{"compound": "amorphous SiO2 with 4.1×10¹⁴ OH/cm²", "system": "reaction O-H* + HfCl4 → O-HfCl3* + HCl at a full inhibitor layer of octylphosphonic acid (bound by OctPO3H2 + OH* → PC8H18O3* + H2O; 4.1 per nm²), less one molecule per cell,, in-plane cell area 1.45 nm²", "method": "optB88-vdW//r²SCAN+rVV10", "remark": "not checked against measurements; one patch of a glass that a learned potential made; the reference layer relaxed to a lower form; the slab has a lower form", "reaction energy before product desorption, relative to the separated reactants [eV]": -1.22, "energy of the separated products relative to the separated reactants [eV]": -1.06}
{"compound": "Ru(0001) surface covered by a quarter monolayer of oxygen on hcp sites in a (2×2) pattern", "system": "bis(ethylcyclopentadienyl)ruthenium adsorbed on a full inhibitor layer of aniline (bound by aniline → C6H6N* + ½ H2; 4.0 per nm²), less one molecule per cell,, in-plane cell area 1.76 nm²", "method": "transition-state theory on r²SCAN+rVV10", "remark": "not checked against measurements; with estimated vibrations", "Arrhenius E_a for molecular desorption at 250 °C [eV]": 0.76, "lg(A/s⁻¹) for desorption of the undissociated molecule, T = 250 °C": 18.2, "log10 of the first-order rate constant for molecular desorption in s⁻¹ at 150 °C": 9.2, "log10 of the first-order rate constant for molecular desorption in s⁻¹ at 250 °C": 10.9, "log10 of the first-order rate constant for molecular desorption in s⁻¹ at 350 °C": 12.1}
{"compound": "a-Si3N4 with 4.3 NH2/nm² and 4.3 NH/nm²", "system": "reaction N-H* + Y(MeCp)3 → N-Y(MeCp)2* + MeCpH (Y(MeCp)3 = tris(methylcyclopentadienyl)yttrium), in-plane cell area 1.16 nm²", "method": "r²SCAN+rVV10", "remark": "this method missed its lab check on barriers; its edge-sharing tetrahedra may be unusually reactive; one patch of a glass that a learned potential made; the reference surface relaxed to a lower form; the slab has a lower form", "activation barrier from the adsorbed state [eV]": 1.21, "transition-state energy referenced to the reactants at infinite separation [eV]": -0.24}
{"compound": "clean Cu(111)", "system": "reaction MoO2(acac)2 → C10H13MoO6* + H* (by C-H scission; MoO2(acac)2 = bis(acetylacetonato)dioxomolybdenum), cell footprint 1.48 nm², gas pressure set to 10 Pa", "method": "transition-state theory on r²SCAN+rVV10", "remark": "this method missed its lab check on sticking probabilities; from a constrained structure, not a true saddle; with estimated vibrations", "Arrhenius activation energy of the surface reaction starting from the adsorbed state at 250 °C [eV]": 0.78, "log₁₀ of the Arrhenius prefactor for the surface reaction starting from the adsorbed state, in s⁻¹, at 250 °C": 11.5, "log10 k_fwd (k_fwd in s⁻¹, adsorbed reactant) at 250 °C": 4.0, "decadic logarithm of the reverse reaction rate constant, k in s⁻¹, at 250 °C": 4.1, "log10 of the reactive sticking probability at 250 °C": 0.0}
{"compound": "amorphous MoO3 with 4.1 OH/nm² (model of the native oxide on Mo)", "system": "reaction Ru(EtCp)2 → C14H17Ru* + H* (by C-H scission; Ru(EtCp)2 = bis(ethylcyclopentadienyl)ruthenium) at a full inhibitor layer of bis(dimethylamino)dimethylsilane (bound by SiMe2(NMe2)2 + H* → SiC4H12N* + C2H7N; 2.0 per nm²), less one molecule per cell,, cell footprint 1.46 nm², gas pressure set to 10 Pa", "method": "transition-state theory on rev-vdW-DF2//r²SCAN+rVV10", "remark": "not checked against measurements; from a constrained structure, not a true saddle; one patch of a glass that a learned potential made; the adsorbed precursor is ionized, so this holds only at about one per cell; the product can fall back, so it assumes a further step that takes 1 s; with estimated vibrations", "log10 of the net rate per site in s⁻¹ at 150 °C, ignoring competing reactions": -12.5, "log10 of the net rate per site in s⁻¹ at 250 °C, ignoring competing reactions": -12.8, "log10 of the net rate per site in s⁻¹ at 350 °C, ignoring competing reactions": -13.0}
{"compound": "amorphous HfO2 with 6.7×10¹⁴ OH/cm²", "system": "reaction [C2H2N3]* + HfCp(NMe2)3 → NMe2* + [C2H2N3]Hf(C5H5)(NMe2)2* (HfCp(NMe2)3 = (cyclopentadienyl)tris(dimethylamido)hafnium) at a full inhibitor layer of 1,2,4-triazole (bound by triazole + OH* → C2H2N3* + H2O; 4.2 per nm²), less one molecule per cell,, cell footprint 1.19 nm², gas pressure set to 10 Pa", "method": "transition-state theory on ωB97M-V//r²SCAN+rVV10", "remark": "not checked against measurements; an unconfirmed saddle; one patch of a glass that a learned potential made; with estimated vibrations", "log10 k_fwd (k_fwd in s⁻¹, adsorbed reactant) at 250 °C": -4.5}
{"compound": "H-covered Co(0001) (1 ML, fcc sites)", "system": "reaction Ru(EtCp)2 → Ru(EtCp)* + EtCp* (Ru(EtCp)2 = bis(ethylcyclopentadienyl)ruthenium), in-plane cell area 0.84 nm²", "method": "r²SCAN+rVV10", "remark": "this method missed its lab check on barriers; a higher saddle may lie on the way; an unconfirmed saddle", "transition-state energy referenced to the reactants at infinite separation [eV]": 1.25}
{"compound": "TiN (100), bare", "system": "RuO4 adsorbed on a full inhibitor layer of butanoic acid (bound by nPrCOOH → C4H7O2* + ½ H2; 5.6 per nm²), in-plane cell area 1.78 nm²", "method": "transition-state theory on rev-vdW-DF2//r²SCAN+rVV10", "remark": "not checked against measurements; each molecule is taken to wait as the bound ion; its electronic state is in doubt; the adsorbed precursor is ionized, so this holds only at about one per cell; with estimated vibrations", "Arrhenius E_a for molecular desorption at 250 °C [eV]": 0.87, "log10 of the first-order rate constant for molecular desorption in s⁻¹ at 150 °C": 5.0, "log10 of the first-order rate constant for molecular desorption in s⁻¹ at 250 °C": 7.0, "log10 of the first-order rate constant for molecular desorption in s⁻¹ at 350 °C": 8.4}
{"compound": "amorphous Al2O3 with 7.2 OH per nm²", "system": "reaction O-H* + MoO2(acac)2 → O-MoO2(acac)* + Hacac (MoO2(acac)2 = bis(acetylacetonato)dioxomolybdenum) at a full inhibitor layer of acetic acid (bound by AcOH + OH* → C2H3O2* + H2O; 5.4 per nm²), less one molecule per cell,, 1.11 nm² cell, gas at 10 Pa", "method": "transition-state theory on rev-vdW-DF2//r²SCAN+rVV10", "remark": "not checked against measurements; one patch of a glass that a learned potential made; the inhibitors move aside, over an unknown barrier; the reference layer relaxed to a lower form; the slab has a lower form; with estimated vibrations", "Arrhenius activation energy of the surface reaction starting from the adsorbed state at 250 °C [eV]": 2.47, "log10 k_fwd (k_fwd in s⁻¹, adsorbed reactant) at 250 °C": -13.6, "decadic logarithm of the reverse reaction rate constant, k in s⁻¹, at 250 °C": 9.6, "log10 of the reactive sticking probability at 250 °C": -24.8}
{"compound": "bare Ru(0001) versus α-cristobalite SiO2(101) with 4.9 Cl per nm²", "system": "initial uptake of bis(cyclopentadienyl)ruthenium with no inhibitor, precursor at 10 Pa", "method": "transition-state theory on r²SCAN+rVV10 (no better than guessing on published processes)", "remark": "this method missed its lab check on sticking probabilities; first steps on ideal surfaces, not a film's selectivity; the limits are for a further step that takes 1 s or no time; this approach missed its lab check on selectivity; uptake on Ru(0001) may be too high", "lower limit of log10 of the uptake rate on Ru(0001) over that on chlorinated cristobalite (150 °C)": 69.9, "lower limit of log10 of the uptake rate on Ru(0001) over that on chlorinated cristobalite (250 °C)": 57.4, "lower limit of log10 of the uptake rate on Ru(0001) over that on chlorinated cristobalite (350 °C)": 49.0, "upper limit of log10 of the uptake rate on Ru(0001) over that on chlorinated cristobalite (150 °C)": 75.3, "upper limit of log10 of the uptake rate on Ru(0001) over that on chlorinated cristobalite (250 °C)": 64.1, "upper limit of log10 of the uptake rate on Ru(0001) over that on chlorinated cristobalite (350 °C)": 56.4}
{"compound": "hydroxylated h-La2O3(0001) with 10.0 OH nm⁻²", "system": "reaction MoCl5 → MoCl4* + Cl*, cell footprint 1.20 nm², gas pressure set to 10 Pa", "method": "transition-state theory on r²SCAN+rVV10", "remark": "this method missed its lab check on sticking probabilities; a higher saddle may lie on the way; a lower path may exist; includes a rearrangement of the surface; other bonds change too; the slab has a lower form; the surface has many forms, and lower ones may exist", "Arrhenius activation energy of the surface reaction starting from the adsorbed state at 250 °C [eV]": 0.33, "log10 k_fwd (k_fwd in s⁻¹, adsorbed reactant) at 250 °C": 10.1, "log10 of forward reaction events per site per second at 250 °C, disregarding the reverse reaction": 4.1}
{"compound": "clean Mo(110)", "system": "reaction MoF6 → MoF4* + F* + F* at a full inhibitor layer of acetic acid (bound by AcOH → C2H3O* + O* + ½ H2; 3.9 per nm²), less one molecule per cell,, cell footprint 1.54 nm², gas pressure set to 10 Pa", "method": "transition-state theory on r²SCAN+rVV10", "remark": "not checked against measurements; from a constrained structure, not a true saddle; other bonds change too; with estimated vibrations", "log10 of the net rate per site in s⁻¹ at 250 °C, ignoring competing reactions": 4.2, "log10 of the net rate per site in s⁻¹ at 400 °C, ignoring competing reactions": 4.1, "log10 of the net rate per site in s⁻¹ at 550 °C, ignoring competing reactions": 3.7}
{"compound": "clean W(110)", "system": "reaction HfCl4 → HfCl3* + Cl* at a full inhibitor layer of (dimethylamino)dimethyl(3,3,3-trifluoropropyl)silane (bound by SiMe2(C2H4CF3)(NMe2) → SiC6H13NF3* + CH3*; 1.3 per nm²), less one molecule per cell,, cell footprint 1.48 nm², gas pressure set to 10 Pa", "method": "transition-state theory on optB88-vdW//r²SCAN+rVV10", "remark": "not checked against measurements; with estimated vibrations", "log10 k_fwd (k_fwd in s⁻¹, adsorbed reactant) at 250 °C": 10.4}
{"compound": "amorphous Ta2O5 with 4.7 OH per nm²", "system": "reaction Mo(MeCp)(CO)2(NO) → Mo(CO)2(NO)* + MeCp* (Mo(MeCp)(CO)2(NO) = dicarbonyl(methylcyclopentadienyl)(nitrosyl)molybdenum), 1.27 nm² cell, gas at 10 Pa", "method": "transition-state theory on rev-vdW-DF2//r²SCAN+rVV10", "remark": "this method missed its lab check on sticking probabilities; one patch of a glass that a learned potential made; the saddle may be that of another motion; the slab has a lower form; with estimated vibrations", "log10 k_fwd (k_fwd in s⁻¹, adsorbed reactant) at 250 °C": -4.6}
{"compound": "wurtzite CoO(0001) with 5.7 bridging OH per nm² (a model of native cobalt oxide)", "system": "reaction OH* + EtOH → OEt* + H2O (EtOH = ethanol), cell footprint 1.40 nm², gas pressure set to 10 Pa", "method": "transition-state theory on r²SCAN+rVV10", "remark": "this method missed its lab check on sticking probabilities; an upper limit; no saddle was found", "log10 of the reactive sticking probability at 250 °C": 0.0}
{"compound": "hydroxylated (0001) face of hexagonal wurtzite ZnO with OH in bridging positions at 5.6 groups per nm²", "system": "HfCl4 adsorbed on a full inhibitor layer of butanethiol (bound by BuSH + OH* → C4H9S* + H2O; 5.5 per nm²), less one molecule per cell,, cell footprint 1.44 nm², gas pressure set to 10 Pa", "method": "transition-state theory on optB88-vdW//r²SCAN+rVV10", "remark": "not checked against measurements; the polar slab has an unscreened field; with estimated vibrations", "base-10 logarithm of the equilibrium fractional coverage of the intact adsorbate at 250 °C, without reactions": -8.1}
{"compound": "Si0.5Ge0.5(100)-(2×1):Cl (1 Cl per dimer atom)", "system": "reaction GeCl4 → GeCl3* + Cl* (opening one of the surface's Si-Ge bonds), cell footprint 1.22 nm², gas pressure set to 10 Pa", "method": "transition-state theory on HSE06-D3(BJ)//r²SCAN+rVV10", "remark": "r2SCAN+rVV10 missed its lab check on sticking probabilities; a lower path may exist; one random arrangement of the alloy; the product can fall back, so it assumes a further step that takes 1 s", "log10 of the net rate per site in s⁻¹ at 150 °C, ignoring competing reactions": -30.4, "log10 of the net rate per site in s⁻¹ at 250 °C, ignoring competing reactions": -24.5, "log10 of the net rate per site in s⁻¹ at 350 °C, ignoring competing reactions": -20.4, "log10 of the net rate per site in s⁻¹ at 450 °C, ignoring competing reactions": -18.0}
{"compound": "hydrogen-terminated silicon (110) surface with one H atom on each topmost Si", "system": "reaction Si-H* + Ge2H6 → Si-GeH3* + GeH4, in-plane cell area 1.25 nm²", "method": "optB88-vdW//r²SCAN+rVV10", "remark": "not checked against measurements", "reaction energy (from the separated reactants to the separated products, with the product in its lowest form found) [eV]": -0.08}